r2SCAN+U+rVV10 predicts that rock-salt lithium bromide has a magnetic moment of 0.00 Bohr magnetons per atom. DFT-PBE predicts that Cs2PtBi2 in Cmmm has a magnetic moment of 0.00 Bohr magnetons per atom. DFT-PBE predicts that monoclinic zinc thioindate in C2/c has a magnetic moment of 0.00 Bohr magnetons per atom. r2SCAN+rVV10 gives NaMgAs in R-3m a magnetic moment of 0.00 Bohr magnetons per atom. DFT-HSE06 predicts that tetragonal ordered Sr0.2Ca0.8O in I4/m has a magnetic moment of 0.00 Bohr magnetons per atom. DFT-r2SCAN predicts that Ca3RhO6 in P21/c has a magnetic moment of 0.00 Bohr magnetons per atom. DFT-PBE predicts that orthorhombic WOsB8 in Pmma has a magnetic moment of 0.00 Bohr magnetons per atom. DFT-r2SCAN predicts that tetragonal LuIr2P2 in I4/mmm has a magnetic moment of 0.00 Bohr magnetons per atom. r2SCAN+rVV10 gives hexagonal niobium monochloride in P6_3/m a magnetic moment of 0.00 Bohr magnetons per atom. r2SCAN+D4 predicts that triclinic AuSeF7 in P1 has a magnetic moment of 0.00 Bohr magnetons per atom. DFT-r2SCAN predicts that monoclinic AgH2F4 in P2_1/c has a magnetic moment of 0.00 Bohr magnetons per atom. r2SCAN+rVV10 gives tetragonal ordered Cs0.6Na0.4Cl in P4/mmm a magnetic moment of 0.00 Bohr magnetons per atom. HSEsol gives orthorhombic Na2ThS3 in Immm a magnetic moment of 0.00 Bohr magnetons per atom. DFT-r2SCAN predicts that AlVO4 in Pnnm has a magnetic moment of 0.00 Bohr magnetons per atom. DFT-r2SCAN gives tetragonal Li3GaB2O6 in I-42d a magnetic moment of 0.00 Bohr magnetons per atom. r2SCAN+U gives monoclinic NaNi2O3 in P2/m (remark: the magnetic order is undecided) a magnetic moment of 0.00 Bohr magnetons per atom. DFT-r2SCAN predicts that Ca2MnRuGe2 in P-4m2 has a magnetic moment of 0.00 Bohr magnetons per atom. r2SCAN+rVV10 gives tetragonal Hg2GeTe4 in I-4 a magnetic moment of 0.00 Bohr magnetons per atom. r2SCAN+rVV10 predicts that tetragonal Rb4OI2 in I4/mmm has a magnetic moment of 0.00 Bohr magnetons per atom. DFT-r2SCAN predicts that tetragonal Ni2TeO6 in P4_2/mnm has a magnetic moment of 0.00 Bohr magnetons per atom. DFT-PBE gives cubic Li3TaS4 in P-43m a magnetic moment of 0.00 Bohr magnetons per atom. DFT-r2SCAN gives orthorhombic La3Rh4Ge4 in Immm a magnetic moment of 0.00 Bohr magnetons per atom. DFT-r2SCAN gives orthorhombic CsCuZnS2 in Cmme a magnetic moment of 0.00 Bohr magnetons per atom. r2SCAN+rVV10 gives tetragonal BaCrSiS4 in I-4 a magnetic moment of 0.00 Bohr magnetons per atom. DFT-r2SCAN predicts that hexagonal EuNb4S5 in P-6m2 (remark: the magnetic order is undecided) has a magnetic moment of 0.78 Bohr magnetons per atom. DFT-PBE predicts that rhombohedral tellurium in R-3m has a magnetic moment of 0.00 Bohr magnetons per atom. DFT-r2SCAN predicts that KAg(CO3)F in Ima2 has a magnetic moment of 0.00 Bohr magnetons per atom. DFT-r2SCAN predicts that orthorhombic LaMnC2 in Pmc2_1 has a magnetic moment of 0.59 Bohr magnetons per atom. DFT-r2SCAN gives BaLaRh4Si4 in Cmmm a magnetic moment of 0.00 Bohr magnetons per atom. DFT-r2SCAN predicts that cubic Fe4CoRh3 in Im-3m has a magnetic moment of 2.25 Bohr magnetons per atom. r2SCAN+U gives rhombohedral CoFe2RuO6 in R3 (remark: the magnetic order is undecided) a magnetic moment of 0.10 Bohr magnetons per atom. DFT-r2SCAN gives orthorhombic La2Ni2In in Cmmm a magnetic moment of 0.00 Bohr magnetons per atom.